Relaxed structures from a DFT study of Ga on Mg's site next to Ga on Mg's site in MgO (Fm-3m)

They can include metastable forms, forms that only their symmetry keeps from distorting, and reference structures, such as a clean host or a free molecule. Many lattices were held, and may come from another functional. Learned potentials proposed many of the starting structures, and made any amorphous part.

A supercell with the defect (2 Ga, 78 Mg and 80 O atoms, charge -1, net moment 1 μB), relaxed in HSE06:
160
Lattice="4.2038 8.4076 -8.4076 8.4076 8.4076 4.2038 8.4076 -8.4076 4.2038" pbc="T T T"
O 8.409 4.203 -6.303
Mg 4.216 6.287 -6.299
O 6.313 6.273 -6.258
Mg 8.414 6.31 -6.295
Mg 8.414 10.505 -6.295
O 8.409 12.612 -6.303
Mg 6.358 8.408 -6.168
O 8.484 8.408 -6.218
O 8.397 2.108 -4.208
Mg 10.523 2.081 -4.209
O 12.623 2.222 -4.178
Mg 4.198 4.197 -4.196
O 6.304 4.191 -4.196
Mg 8.411 4.193 -4.207
O 10.505 4.21 -4.203
O 4.2 6.303 -4.198
Mg 6.306 6.282 -4.19
O 8.413 6.296 -4.193
Mg 10.513 6.301 -4.202
O 6.308 8.408 -4.167
Mg 8.436 8.408 -4.183
O 10.536 8.408 -4.187
O 8.413 10.52 -4.193
Mg 10.513 10.515 -4.202
O 10.505 12.605 -4.203
O 12.623 14.593 -4.178
Mg 6.332 0 -2.097
O 8.4 0 -2.094
Mg 10.514 0 -2.133
O 12.625 0 -2.053
Mg 4.191 2.08 -2.097
O 6.316 2.107 -2.099
Mg 8.411 2.099 -2.11
O 10.516 2.096 -2.107
Mg 12.623 2.121 -2.095
O 14.72 2.135 -2.053
O 2.09 2.221 -2.127
O 4.208 4.21 -2.103
Mg 6.302 4.193 -2.1
O 8.411 4.19 -2.111
Mg 10.515 4.197 -2.109
O 12.612 4.225 -2.085
Mg 14.716 4.211 -2.095
O 6.301 6.296 -2.113
Mg 8.408 6.281 -2.117
O 10.513 6.303 -2.107
Mg 12.612 6.311 -2.092
O 14.711 6.31 -2.098
Mg 16.812 6.302 -2.102
O 8.406 8.408 -2.138
Mg 10.525 8.407 -2.118
O 12.619 8.408 -2.097
Mg 14.711 8.408 -2.1
Mg 8.408 10.534 -2.117
O 10.513 10.512 -2.108
Mg 12.612 10.504 -2.092
O 14.711 10.505 -2.098
Mg 16.812 10.513 -2.102
Mg 10.515 12.619 -2.11
O 12.612 12.59 -2.085
Mg 14.716 12.604 -2.095
Mg 8.355 8.408 -0.138
O 10.497 8.407 -0.05
O 10.509 -4.183 -0.016
Mg 6.31 -2.105 0
O 8.41 -2.097 -0.004
Mg 10.509 -2.098 -0.011
Ga 0.22 0 -0.002
Mg 4.249 0 0.011
O 6.326 0 0.02
Mg 8.41 0 -0.003
O 10.503 0 -0.006
Mg 12.596 0 0.015
Mg 2.129 2.091 0.02
O 4.222 2.117 0.005
Mg 6.31 2.105 0
O 8.41 2.097 -0.004
Mg 10.509 2.098 -0.011
O 12.608 2.105 0.005
Mg 14.713 2.126 0.014
Mg 4.204 4.205 -0.001
O 6.304 4.203 -0.003
Mg 8.407 4.197 -0.007
O 10.509 4.183 -0.017
Mg 12.606 4.211 0.008
O 14.711 4.217 0.008
Mg 16.819 4.214 -0.003
Mg 6.3 6.311 -0.012
O 8.401 6.272 -0.048
Mg 10.498 6.287 -0.007
O 12.605 6.312 0.005
Mg 14.71 6.308 0.008
O 16.805 6.3 -0.004
Mg 18.931 6.327 -0.005
Mg 12.607 8.408 0.031
O 14.72 8.408 -0.008
Mg 16.789 8.408 -0.005
O 18.803 8.408 -0.002
Mg 10.498 10.528 -0.007
O 12.605 10.504 0.005
Mg 14.71 10.507 0.008
O 2.318 0 0.344
O 8.193 8.408 1.756
Mg 6.304 -4.203 2.103
O 8.396 -4.184 2.09
Mg 10.503 -4.173 2.102
O 6.313 -2.104 2.107
Mg 8.404 -2.1 2.097
O 10.505 -2.095 2.099
Mg 12.608 -2.107 2.1
Mg 6.321 0 2.12
O 8.412 0 2.106
Mg 10.502 0 2.097
O 12.586 0 2.084
Mg 14.686 0 2.081
O 6.313 2.104 2.107
Mg 8.404 2.1 2.097
O 10.505 2.095 2.099
Mg 12.608 2.107 2.1
O 14.708 2.111 2.091
Mg 6.305 4.203 2.103
O 8.396 4.184 2.09
Mg 10.502 4.172 2.102
O 12.615 4.197 2.1
Mg 14.71 4.214 2.104
O 16.818 4.217 2.093
O 10.498 6.186 2.076
O 6.288 6.291 2.097
Mg 8.381 6.316 2.082
Mg 12.598 6.327 2.107
O 14.724 6.301 2.105
Mg 16.818 6.308 2.094
O 18.923 6.311 2.097
Ga 10.289 8.407 2.103
O 12.726 8.408 2.104
O 14.639 0 4.116
Mg 8.415 -4.172 4.203
O 10.522 -4.183 4.215
O 8.412 -2.094 4.206
Mg 10.513 -2.099 4.209
O 12.604 -2.104 4.198
Mg 8.415 0 4.208
O 10.505 0 4.2
Mg 12.597 0 4.186
O 8.412 2.094 4.205
Mg 10.513 2.099 4.209
O 12.603 2.104 4.198
Mg 14.708 2.097 4.192
O 16.809 2.135 4.155
Mg 8.415 4.172 4.203
O 10.522 4.183 4.215
Mg 12.612 4.203 4.203
O 14.711 4.205 4.201
Mg 16.814 4.211 4.197
Mg 10.536 6.317 4.224
O 12.629 6.291 4.209
O 12.592 0 6.285
Mg 14.669 0 6.293
O 14.695 2.117 6.301
Mg 16.788 2.092 6.285
